{"compound": "amorphous In-Zn oxide (In:Zn = 1:2)", "system": "Zn atom (bonded to 4 O at 1.90 to 2.06 Å) (the higher in coupling of 2 such), defect-free, quenched sample 5", "method": "LAK on r2SCAN geometries", "remark": "such values missed their lab check; a learned potential made the glass", "⁶⁷Zn C_Q [MHz]": 23.6}
{"compound": "an adlayer of IrCp on Ir(100)", "system": "1.86 nm² cell", "method": "rev-vdW-DF2", "work function at a coverage of 0.5 per nm² [eV]": 5.01, "q_Bader per adsorbate (average, 0.5 nm⁻²) [e]": 0.31, "work function at a coverage of 1.1 per nm² [eV]": 4.47, "q_Bader per adsorbate (average, 1.1 nm⁻²) [e]": 0.25, "work function at a coverage of 1.6 per nm² [eV]": 4.18, "q_Bader per adsorbate (average, 1.6 nm⁻²) [e]": 0.19}
{"compound": "ferroelectric orthorhombic (Pca2_1) ZrO2 with 1.56% uncompensated oxygen vacancies (per O site)", "system": "(001) film strained +2% biaxially, Zr32O63 model cell, uniform switching in which each polar layer turns spacer and each spacer turns polar", "method": "DFT (PBEsol)", "remark": "the same calculation in r2SCAN+rVV10 missed its lab check; real films switch at far lower fields", "forward-switching intrinsic Ec, from the steepest gradient of the energy–polarization path [MV/cm]": 26.7, "Ec (intrinsic, max. path slope, backward) [MV/cm]": 23.1}
{"compound": "gaseous Sc(NH2)(OiPr)2", "system": "name: amidodiisopropoxoscandium", "method": "binary-encounter-Bethe (BEB) theory on Hartree-Fock orbitals with an ωB97M-V threshold", "remark": "not checked against measurements", "σ_ion (total, electron impact, 10 eV) [Å²]": 0.184, "σ_ion (total, electron impact, 12 eV) [Å²]": 0.704, "σ_ion (total, electron impact, 15 eV) [Å²]": 2.55, "σ_ion (total, electron impact, 20 eV) [Å²]": 7.69, "σ_ion (total, electron impact, 30 eV) [Å²]": 15.6, "σ_ion (total, electron impact, 50 eV) [Å²]": 22.5}
{"compound": "cadmium-doped γ-InSe, R3m, with Cd substituting for 2% of the In atoms (3.4×10²⁰ /cm³)", "system": "bulk, neutral dopants in a periodic supercell, site with 3 Se and 1 In neighbors above the layer midplane (along z), pristine r2SCAN+rVV10 lattice constants, 3m site symmetry, SOC neglected", "method": "TASK on r2SCAN+rVV10 geometries", "remark": "the same calculation in HSE06 missed its lab check; another form is close in energy, and other methods may prefer it", "blue shift of the absorption edge [eV]": 0.435, "hole optical mass [m_e]": 0.538, "unscreened free-carrier plasma energy [eV]": 0.933}
{"compound": "amorphous 10:1:1 indium-gallium-zinc oxide", "system": "In atom (bonded to 5 O; 3.94 Å from the defect) at interstitial H (charge +1; as a hydroxyl; nearest metals In at 2.5 Å, In at 2.6 Å, In at 2.6 Å, In at 2.7 Å and In at 3.2 Å)", "method": "r2SCAN meta-GGA", "remark": "not checked against measurements; a learned potential made the glass; without the cell's charged background, about 0.2 eV higher per unit of positive charge; with the core hole its sign may differ", "ΔEB(In 1s, initial state) with respect to the pristine-film In average [eV]": 0.09, "initial-state contribution to the In 1s binding energy shift, referenced to the same atom with no defect present [eV]": 0.03}
{"compound": "t-KNbO3(001) (space group P4mm) between TiN(001) electrodes in short circuit", "system": "16 cation planes thick, ending in NbO2 below and KO above, rock-salt TiN strained to fit the film, started as one domain, polarized toward the top interface, polarity named as it started", "method": "r2SCAN+rVV10", "remark": "not checked against measurements; the electrode is strained by up to 6.0%; the film split into two opposed domains, so its polarization and field are only means; carriers spilled into the film in r2SCAN+rVV10, so barriers and fields reflect a pinned band edge, not the interface; rough, as the potential in the film isn't linear", "displacement field D in the middle of the film [μC/cm2]": 1.0}
{"compound": "reaction HfCp2Cl2(g) + SiHCl3(g) + 7 H2(g) → HfSi(s) + 5 C2H4(g) + 5 HCl(g)", "method": "RPBE//rev-vdW-DF2", "remark": "this method missed its lab check, putting depositions too far uphill", "ZPE-uncorrected reaction energy (electronic energies only) [eV]": 4.23, "free energy of reaction, ΔGr, at 200 °C and a partial pressure of 1 bar for each gas [eV]": 3.28, "free energy of reaction, ΔGr, at 300 °C and a partial pressure of 1 bar for each gas [eV]": 2.95, "free energy of reaction, ΔGr, at 400 °C and a partial pressure of 1 bar for each gas [eV]": 2.64}
{"compound": "diffusion of the pair of substitutional P and a vacancy on Si sites along the (110) twin boundary in MnP-type NiSi", "method": "DFT (PBEsol)", "remark": "not checked against measurements", "migration barrier along [001] [eV]": 1.88, "migration barrier along [1-10] [eV]": 1.88, "excess migration barrier over bulk for the easiest direction [eV]": 0.30, "migration barrier in the easiest direction minus the bulk's, plus the segregation energy [eV]": -0.48}
{"compound": "amorphous 3:1:2 indium-gallium-zinc oxide", "system": "In atom (bonded to 6 O; 2.49 Å from the defect) at interstitial H (charge +1; as a hydroxyl; nearest metals In at 2.5 Å, Ga at 2.5 Å, In at 2.6 Å, In at 2.7 Å and Zn at 2.8 Å)", "method": "HSE06 on r2SCAN geometries", "remark": "such values missed their lab check, which had only other elements; a learned potential made the glass", "C_Q (e²qQ/h) of ¹¹⁵In [MHz]": -199}
{"compound": "baddeleyite (zirconia)", "system": "substitutional titanium on the zirconium site complexed with a vacancy on the oxygen sublattice, most favourable atomic arrangement for each defect charge", "method": "HSE06 hybrid DFT", "remark": "not checked against measurements", "(2+/+) thermodynamic transition level above the valence band edge [eV]": 3.21, "pressure coefficient of the (+2/+1) charge transition level with respect to the valence band edge [meV/GPa]": 7, "∂(E_CBM − ε(+2/+1))/∂P [meV/GPa]": -11}
{"compound": "(2×1) Si(100) with one bromine atom chemisorbed on each atom of the surface dimers", "system": "etch step (*Si)2(*SiBr)SiBr + NH3(g) → (*Si)2(*SiBr)Si(NH2) + HBr(g) (NH3 replacing Br), 1.18 nm² surface cell", "method": "r2SCAN+rVV10", "final-state length of the newly formed Si–N bond [angstrom]": 1.70}